amorphous SiO2 with 4.1 OH per nm², reaction Mo(CO)6 → Mo(CO)5* + CO at a full inhibitor layer of butylphosphonic acid (bound by BuPO3H2 + OH* → PC4H10O3* + H2O; 3.4 per nm²), 1.45 nm² cell | ωB97M-V//r2SCAN+rVV10 (remark: not checked against measurements; from a constrained structure, not a true saddle; one patch of a glass that a learned potential made; the slab has a lower form) | transition-state energy (relative to the separated reactants) 1.41 eV | activation barrier (from the adsorbed state) 2.30 eV | shift of the transition-state energy by the inhibitor (inhibited less uninhibited surface, each at its best site) 1.19 eV